Calculated properties

* PbCo2F6 (P-31m, #162): DFT-HSE06 magnetization M 0.67 Bohr magnetons per atom
* TiNbN2 (R-3m, #166): MACE-MPA-0 (machine-learned potential) volume 10.2 Å³ per atom